| crystal | system | method | remark | result |
|---|---|---|---|---|
| the reaction BHBr* → BH* + Br* on Mo(110) | - | RPBE//rev-vdW-DF2 | - | E_a from the adsorbed reactant 0.20 eV |
| t-phase (P42/nmc) ZrO2 with Gd and Ce dopants on 6.25% and 3.12% of the cation sites and compensating vacancies on 1.56% of the O sublattice | stress-free, one quasi-random Zr29Gd2CeO63 cell | r2SCAN | not checked against measurements; 4f levels left out | calculated E_gap (counting any defect levels) 2.49 eV |